short-circuited WN/wz-GaN/WN heterostructure (W-terminated electrodes, all layers (0001)-oriented), 8 cation planes thick, NiAs-type WN strained to fit the film, single domain by PBEsol with a finer k-mesh on r2SCAN+rVV10 geometries (remark: the same calculation in HSE06 missed its lab check; an interface reacted; carriers spilled into the film in r2SCAN+rVV10, so barriers and fields reflect a pinned band edge, not the interface; in GaN, electron barriers came out too high and hole barriers too low) -> electron SBH at the interface on the tail side of the polarization vector -0.38 eV, electron barrier height for polarization directed toward the interface 0.07 eV, hole Schottky barrier height with polarization pointing away from the interface 2.28 eV, φBp at the interface where P points from the film into the electrode 1.83 eV
beta-Si3N4, interstitial O atom (O_i), charge 0, Cs symmetry, atom: the defect's O, with 1 N and 1 Si as neighbours by RPBE at r2SCAN's lattice -> Einstein frequency along the stiffest axis (all other atoms fixed) 621 cm⁻¹
substitutional F on the O site in amorphous In-Ga-O (In:Ga = 1:5), at an O site originally bonded to Ga at 1.84 Å, Ga at 1.87 Å, In at 2.09 Å by HSE (remark: a learned potential made the glass; not checked against measurements; one site in one model; includes a lasting rearrangement of the glass) -> incorporation energy of ½F2 into the O vacancy (initial charge 0, final charge +1, Fermi energy at the CBM, negative if exothermic) -4.06 eV, incorporation energy of ½F2 into the O vacancy (initial charge +2, final charge +1, Fermi energy at the CBM, negative if exothermic) -5.56 eV
the gas-phase dissociative ionization e⁻ + Rh(acac)(chd) → Rh(acac)⁺ + chd + 2 e⁻, acac: acetylacetonato, chd: 1,3-cyclohexadiene by r2SCAN-D4//ωB97X-D3(BJ) (remark: not checked against measurements) -> thermochemical threshold Eth(0 K) 10.20 eV
neutral Cr atom interacting with a neutral Tl atom in vacuum, lowest electronic state found, relative to the separate atoms by scalar-relativistic ωB97M-V (remark: not checked against measurements) -> potential energy of interaction with the atoms 0.3 Å apart 10731.5 eV, potential energy of interaction with the atoms 0.35 Å apart 7134.8 eV, potential energy of interaction with the atoms 0.4 Å apart 4862.1 eV, potential energy of interaction with the atoms 0.45 Å apart 3430.8 eV, potential energy of interaction with the atoms 0.5 Å apart 2491.5 eV, potential energy of interaction with the atoms 0.6 Å apart 1368.4 eV
the reaction HCOOH* → CHOH* + O* on Mo(110) precovered with 5.3 Br per nm², 1.12 nm² cell by RPBE//rev-vdW-DF2 (remark: the layer rearranges into a higher form than its reference, and a lower one may exist; an adsorbed state may be short-lived; the barrier may be too high, as the path starts above the reactants' lowest state) -> Ea of the reverse step, with the products adsorbed apart as the reference 1.14 eV
uncovered (0001) face of ruthenium, Ti atom (bonded to 4 Br, and to 4 Ru of the surface) of intact adsorbed TiBr4, coverage 0.99 per nm² by r2SCAN on r2SCAN+rVV10 geometries (remark: partly dissociated, with a bond stretched by over 18%) -> net Bader charge of the titanium atom in the ground state 1.46 e, final-state Bader charge of Ti, including the core-hole charge 1.11 e, increase in the adsorbate's Bader electron population with the core hole (an overestimate of the charge transfer) 1.24
(Mg, Nb)-codoped w-GaN with Mg on 33.3% and Nb on 16.7% of cation sites, stress-free, one quasi-random Ga24Mg16Nb8N48 cell by GGA-PBEsol (remark: not checked against measurements) -> thickness-extensional coupling factor squared, k_t² 11.7 %
amorphous 1:4:1 indium-gallium-zinc oxide, Ga atom (bonded to 4 O at 1.82 to 1.90 Å) (the 2nd highest in coupling of 3 such), defect-free, quenched sample 1 by r2SCAN with semicore states (remark: such values missed their lab check; a learned potential made the glass) -> ⁷¹Ga quadrupolar coupling constant C_Q -13.4 MHz
splitting of the adsorbed aluminum acetylacetonate complex Al(acac)I2 into surface-bound Al(acac)I and I species on Al3Sc(111) terminated by a mixed Al–Sc plane, acac: acetylacetonate by r2SCAN+rVV10//rev-vdW-DF2 (remark: the same calculation in rev-vdW-DF2 missed its lab check) -> activation barrier relative to the adsorbed reactant 0.18 eV, transition-state energy referenced to the vapor-phase reactant -2.11 eV
NH3-aided breaking of the Si-Si bond by H2O under aqueous conditions in silicon modeled as the cluster SiH(SiH3)2-SiH3, 3 further explicit waters, etchant at 1 mol/L, associative path by ωB97M-V/SMD//B3LYP-D4 (remark: this method missed its lab check; the change with temperature is unreliable) -> effective activation Gibbs energy at 80 °C (maximum rise above the lowest preceding minimum, reactants included) 112.3 kJ/mol, log10 k (Eyring, per bond, k in s⁻¹, 80 °C, 1 M etchant) -3.7
aqueous [SbF(OH)5]⁻ ion, octahedral, singlet by ωB97M-V/SMD//B3LYP-D4 with no outer waters -> IAO partial charge of Sb 2.43 e, IAO atomic charge of the fluorine ligand -0.68 e, average net charge per OH⁻ ligand from IAO population analysis -0.55 e, maximum hydrogen IAO charge 0.397 e
ZrAl in Cmcm, No. 63, off-center C on Al's site by GGA-PBEsol (remark: not checked against measurements) -> formation energy above that of the most favorable C site, at the Zr-rich extreme where the formation energy of a native defect falls to zero 1.58 eV, formation energy above that of the most favorable C site, at the Al-rich extreme where the formation energy of a native defect falls to zero 2.72 eV, relative formation energy of C (most stable site = 0) at chemical potentials midway between the two limits 2.15 eV
gaseous SnMe(NMe2)3, name: tris(dimethylamido)(methyl)tin by ωB97M-V//ωB97X-D3(BJ) -> residual weight of the relaxed anion's extra-electron orbital after projecting out the occupied free-atom shells 5 %, rms radius of the added electron's orbital at the anion equilibrium geometry 2.2 Å
gas-phase reaction TiCl3(SH) → TiCl3 + SH by a collision-limit estimate on r2SCAN-D4//PBE0-D3(BJ) (remark: not checked against measurements) -> log10 of the upper-bound first-order rate constant (s⁻¹) in the high-pressure limit at 200 °C -15.3, log10 of the upper-bound first-order rate constant (s⁻¹) in the high-pressure limit at 300 °C -9.7, log10 of the upper-bound first-order rate constant (s⁻¹) in the high-pressure limit at 400 °C -5.7
WSi2, step along [001] on the (110) surface, C11b structure, unreconstructed, one layer high, from the vicinal (310) surface with terraces 4.5 Å wide, mean over the Si atoms with 8 neighbours within 3.13 Å by GGA-PBEsol -> displacement u⊥ from the bulk lattice site (normal to the vicinal plane, positive outwards) -0.01 Å, average bond length change relative to bulk -1.1 %
AlN, interstitial Zn atom (Zn_i), neutral by HSE -> on-site force constant of Zn along the softest direction 10.5 eV/Å², on-site force constant of Zn along the intermediate principal axis 12.3 eV/Å², Zn self-force constant along the stiffest principal axis 26.7 eV/Å²
a single Cu adatom on bare rutile TiO2(110) by r2SCAN+rVV10 (remark: this method missed its lab check on barriers; may depend on the cell and k-mesh; depends on the slab's thickness) -> Ed (hopping, easiest direction) 0.481 eV
NiAl in Pm-3m, No. 221, in uniaxial strain normal to (100), lateral lattice held by r²SCAN (remark: run without spin, though a magnetic state lies lower at the highest stress; past the first instability in r2SCAN) -> minimum acoustic wave modulus ρv_min² (21% strain in tension) 22.1 GPa, minimum acoustic wave modulus ρv_min² (24% strain in tension) 19.3 GPa, minimum acoustic wave modulus ρv_min² (27% strain in tension) 19.4 GPa, minimum acoustic wave modulus ρv_min² (30% strain in tension) 18.7 GPa, minimum acoustic wave modulus ρv_min² (48% strain in tension) -1.8 GPa
(Mg, Ge)-codoped w-AlN with Mg on 25% and Ge on 25% of cation sites, stress-free, one quasi-random Al24Mg12Ge12N48 cell, single domain by HSE (remark: the same calculation in r2SCAN+rVV10 missed its lab check) -> d33 5.3 pm/V, d31 -2.3 pm/V, d15 -3.1 pm/V, thin-film piezoelectric coefficient d33,f along c, substrate-clamped 3.92 pm/V
dissociation of gaseous V(OH)4 into V(OH)3 and OH by CCSD(T)//ωB97X-D3(BJ) (remark: not checked against measurements; some of this molecule's thresholds have a large triples correction) -> D_0 4.04 eV
C in Fd-3m, No. 227, 90° Shockley partial, Burgers vector 1/6⟨112⟩, line along ⟨110⟩, glide plane (111), core structure: glide set, with the double-period reconstruction, dipole array with cores 12 Å apart by dielectric-dependent r2SCAN hybrid on r2SCAN geometries (remark: not checked against measurements) -> E_core + Eel + ESF per unit length of dislocation 2.072 eV/Å
wurtzite GaN with In on 33.3% of the cation sites, stress-free, one quasi-random Ga32In16N48 cell, uniform polarization reversal through the layered hexagonal structure by r2SCAN+rVV10 (remark: this method missed its lab check; real films switch at far lower fields) -> intrinsic switching field from the maximum slope of the energy path, forward 35.8 MV/cm, backward-switching intrinsic Ec, from the steepest gradient of the energy–polarization path 36.2 MV/cm
GaN, interstitial Cl atom (Cl_i), in the lowest form on its migration path by r²SCAN (remark: a rival form or path lies close; not checked against measurements) -> V_rel (q = -1, EF = VBM) 21.5 Å^3, relaxation volume of the defect with charge -1, electron chemical potential at the CBM 15.8 Å^3